{"compound": "LuB₃O₆", "space_group": "#194", "method": "hybrid DFT (HSE06)", "net magnetic moment μ [μB/atom]": 0.00}
{"compound": "ZnIn₃N₄", "space_group": "#215", "method": "DFT (r2SCAN)", "net magnetic moment μ [μB/atom]": 0.00}
{"compound": "SrMg₂N₂", "space_group": "#194", "method": "hybrid DFT (HSE06)", "net magnetic moment μ [μB/atom]": 0.00}
{"compound": "BaSrZn₂O₄", "space_group": "#38", "method": "DFT (r2SCAN)", "net magnetic moment μ [μB/atom]": 0.00}
{"compound": "Ta₅GaSn₂", "space_group": "#140", "method": "r2SCAN+rVV10", "net magnetic moment μ [μB/atom]": 0.00}
{"compound": "Ba3N2", "space_group": "R-3c", "method": "r2SCAN+rVV10", "net magnetic moment μ [μB/atom]": 0.00}
{"compound": "BiRhTe", "space_group": "Pbca", "method": "r2SCAN+rVV10", "net magnetic moment μ [μB/atom]": 0.00}
{"compound": "ordered Hf₂Te₀.₅S₀.₅", "space_group": "#164", "method": "DFT (r2SCAN)", "net magnetic moment μ [μB/atom]": 0.00}
{"compound": "NaFe₃(SO₄)₂(OH)₆", "space_group": "#5", "method": "r2SCAN+U", "net magnetic moment μ [μB/atom]": 0.00}
{"compound": "barium metasilicate", "space_group": "#15", "method": "DFT (r2SCAN)", "net magnetic moment μ [μB/atom]": 0.00}
{"compound": "Cs2HgGeTe4", "space_group": "C2/c", "method": "r2SCAN+rVV10", "net magnetic moment μ [μB/atom]": 0.00}
{"compound": "titanium nitride bromide", "space_group": "#129", "method": "r2SCAN+rVV10", "net magnetic moment μ [μB/atom]": 0.00}
{"compound": "SmNiP", "space_group": "#194", "method": "DFT (r2SCAN)", "remark": "4f moments left out", "net magnetic moment μ [μB/atom]": 0.00}
{"compound": "BaLa₂MnSeS₄", "space_group": "#140", "method": "DFT (r2SCAN)", "net magnetic moment μ [μB/atom]": 0.00}
{"compound": "TlPb₂As₂", "space_group": "#166", "method": "rev-vdW-DF2", "net magnetic moment μ [μB/atom]": 0.00}
{"compound": "ScAl₃Se₆", "space_group": "#163", "method": "DFT (r2SCAN)", "net magnetic moment μ [μB/atom]": 0.00}
{"compound": "Na2Zn3Ge3P4S4", "space_group": "P-4", "method": "hybrid DFT (HSE06)", "net magnetic moment μ [μB/atom]": 0.00}
{"compound": "Zn₄P₂Te", "space_group": "#227", "method": "r2SCAN+rVV10", "net magnetic moment μ [μB/atom]": 0.00}
{"compound": "LiPd₃H₄", "space_group": "#66", "method": "DFT (r2SCAN)", "net magnetic moment μ [μB/atom]": 0.00}
{"compound": "beryllium diphosphide", "space_group": "#141", "method": "hybrid DFT (HSE06)", "net magnetic moment μ [μB/atom]": 0.00}
{"compound": "YZr₃Ni₅Sb₅", "space_group": "#1", "method": "DFT (r2SCAN)", "net magnetic moment μ [μB/atom]": 0.00}
{"compound": "ZnAlAsSe", "space_group": "#31", "method": "r2SCAN+rVV10", "net magnetic moment μ [μB/atom]": 0.00}
{"compound": "thallium antimonide", "space_group": "#225", "method": "DFT (r2SCAN)", "net magnetic moment μ [μB/atom]": 0.00}
{"compound": "tungsten dioxide", "space_group": "#187", "method": "r2SCAN+rVV10", "net magnetic moment μ [μB/atom]": 0.00}